Simulation summary

unpassivated germanium (100) in the p(2×2) tilted-dimer structure, C atom (in C4H10N; bonded to 2 H, N and C; one of 2 alike) of the adsorbed product of the step SiH2(NEt2)2 → SiH2(NEt2)* + NEt2*, adsorption density 0.78 nm⁻² / r2SCAN ΔSCF on r2SCAN+rVV10 geometries (remark: its lab check passed, but had no case like this; the product may have lower forms) / C 1s binding energy (referenced to the vacuum level of the adsorbate-free surface, calibrated to one measured line) 290.17 eV
GaP (gallium phosphide), gallium vacancy defect (Vac_Ga), μ_tot(q = 0) = 3 μB, μ_tot(q = -1) = 2 μB / HISS (remark: the spin is unsure; such values missed their lab check) / full width at half maximum of the emission band at 0 K for hole capture at charge -1 0.15 eV
monoclinic zirconia, iridium replacing zirconium (Ir_Zr), charge 0, spin 1/2, about C1 symmetry, nucleus: O with 3 Zr at 2.08 to 2.15 Å, 2.77 Å from the atom with the most spin / r2SCAN on HSE06 geometries (remark: in a test radical the isotropic part was over 25% off the all-electron value) / ¹⁷O isotropic hyperfine coupling constant -18.7 MHz / anisotropic ¹⁷O hyperfine coupling constant b (A∥ = a + 2b) -7.07 MHz
added fluorine atom in amorphous W2C, averaged over structural models, ZPE neglected / RPBE on rescaled r2SCAN geometries (remark: not checked against measurements; the glass itself settled at a site, which makes this unsure; a most stable site has a host atom moved to another place, and a lower one may have been missed; the search's rougher settings may have chosen the wrong site or path; the chain of hops may not join up in DFT; an unconverged hop may be higher; for H in metallic glasses such barriers are mostly above the measured ones; a learned potential made the glass) / diffusion activation energy 2.69 eV
regular Ga atom (as a self-trapping site) near the interface of amorphous Al2O3 on amorphous InGa3Zn2O8, 4.1 Å from interface 1 in a-InGa3Zn2O8, coordinated by 4 O / HISS (remark: one site in one model; shallow levels aren't counted) / stable defect charge from VBM to CBM of amorphous InGa3Zn2O8 0.00 e
single Ga atom adsorbed on a suspended 2H-WS2 monolayer / DFT-HSE06 (remark: depends on the cell's size; the carrier is lower when delocalised; such values missed their lab check) / transition level ε(0/-) measured from the VBM 2.79 eV / transition level ε(0/-) measured down from the CBM -0.43 eV / absolute (0/-1) transition level (vacuum level = 0) -3.32 eV
H at the Σ13 (510) symmetric tilt grain boundary about [001] in bcc W, one impurity atom per 0.77 nm² / DFT-r2SCAN (remark: this method missed its lab check) / minimum segregation energy over all sites, relative to an interstitial site in bulk W (negative if bound) -1.24 eV
aqueous-phase reaction between HOCl and SiH2(OH)(SbH2) forming HCl and SiH2(OH)(OSbH2), purely implicit solvation in pure water, undissociated molecules at 1 M / DLPNO-CCSD(T)/CBS//B3LYP-D4 plus ωB97M-V/SMD solvation (remark: checked against only a few measurements) / ΔG_rxn at 25 °C -342.2 kJ/mol